formula  case  functional  remark  result
α-cristobalite SiO₂(101) surface with 4.9 single silanol groups/nm²  reaction O-H* + SnEt4 → O-SnEt3* + C2H6 (first ligand exchange), 1.63 nm² cell  r2SCAN+rVV10  -  highest occupied level of the slab (before the step, relative to vacuum) -8.31 eV; lowest unoccupied level of the slab (before the step, relative to vacuum) -1.60 eV; change in the cell's outward dipole (at the transition state, from the surface before the step) 0.76 e Å
amorphous InGaZnO4 with 6.9 OH per nm²  band of the twist of CH2 bonded to C and O (3 modes per cell) at the reacting site after the step O-H* + Si(OEt)4 → O-Si(OEt)3* + EtOH, 1.2 nm² cell  DFT-PBEsol  not checked against measurements; one small patch, and a learned potential made the glass; the product may have lower forms  infrared intensity (per cell, field normal to the surface) 0.8 km/mol
cleavage of the Ga–As bond by HF in water for the Ga(OH)₂(H₂O)-AsH₂ cluster model of GaAs  1 further explicit water, etchant at 1 mol/L, a path on which the metal first binds the new group  PBE0-D3(BJ)/SMD//B3LYP-D4  this method missed its lab check; the metal has fewer neighbors than in many solids, so may react far more easily than its film; the metal may hold too few waters; ωB97M-V's barriers on metals are below measured ones  Gibbs energy barrier at 25 °C (largest rise from the reactants or any minimum reached first) 65.2 kJ/mol; log10 of the Eyring rate per bond in s⁻¹ (25 °C, 1 mol/L of etchant) 1.4
bare monoclinic ZrO2(-111)  C atom (in C3H7O; bonded to 3 H and C; one of 2 alike) of reacted Ti(OiPr)4 (split into C9H21O3Ti (on O and Zr) and C3H7O (on Zr)), coverage 0.56 per nm²  HSE06 ΔSCF on r2SCAN+rVV10 geometries  its lab check passed, but had no case like this; other products may be lower  core-level C 1s binding energy (from the vacuum level of the adsorbate-free surface, calibrated to one measured line) 289.44 eV